Task: estimate the r2SCAN result for the (11-23) symmetric tilt grain boundary about the [1-100] axis in hcp Re.
Answer: minimum Re-Re distance 2.51 Å